crystal & symmetry & case & method & remark & result \\
\hline
beta-Ga$_2$O$_3$ & #12 & fluorine–lithium defect pair (F$_\text{O}$–Li$_\text{Ga}$), charge state +2, S = 3/2, at the Ga site coordinated by 4 O (average distance 1.84 Å) and the O site coordinated by 4 Ga (average distance 2.01 Å), approximately Cs symmetry & DD-PBE0 on HSE06 geometries & the ground state is unsure & total spin-up minus spin-down population of the F atoms 0.00 electrons; total spin-up minus spin-down population of the Ga atoms -0.06 electrons; total spin-up minus spin-down population of the Li atoms -0.01 electrons; total spin-up minus spin-down population of the O atoms 3.06 electrons \\
cubic Y2O3 & Ia-3 & F on O's site next to Ge on Y's site, charge -1, spin 1/2, on the Y site with 6 O at a mean 2.28 Å, about C1 symmetry & r2SCAN on HSE06 geometries & - & total spin-up minus spin-down population of the F atoms 0.00 electrons; total spin-up minus spin-down population of the Ge atoms 0.53 electrons; total spin-up minus spin-down population of the O atoms 0.30 electrons; total spin-up minus spin-down population of the Y atoms 0.17 electrons \\
baddeleyite (ZrO$_2$) & - & fluorine–magnesium defect pair (F$_\text{O}$–Mg$_\text{Zr}$), S = 1/2 center of charge 0 and roughly C1 symmetry, on the O site coordinated by 3 Zr at 2.09 Å on average & r2SCAN on HSE06 geometries & this charge is never the stable one & total spin-up minus spin-down population of the F atoms 0.00 electrons; total spin-up minus spin-down population of the Mg atoms 0.00 electrons; total spin-up minus spin-down population of the O atoms 1.04 electrons; total spin-up minus spin-down population of the Zr atoms -0.04 electrons \\
hafnium zirconium oxide HfZrO$_4$ & #7 & fluorine–lanthanum defect pair (F$_\text{O}$–La$_\text{Zr}$), polar orthorhombic, layer-by-layer Hf/Zr ordering on (001), defect charge +1, total spin 1/2, O site (nearest neighbors: 2 Hf + 1 Zr, avg. 2.11 Å), defect point group ≈ C1 & PBEsol on HSE06 geometries & a lower, rearranged state exists & total spin-up minus spin-down population of the F atoms 0.00 electrons; total spin-up minus spin-down population of the Hf atoms 0.00 electrons; total spin-up minus spin-down population of the La atoms 0.04 electrons; total spin-up minus spin-down population of the O atoms 0.98 electrons; total spin-up minus spin-down population of the Zr atoms -0.01 electrons \\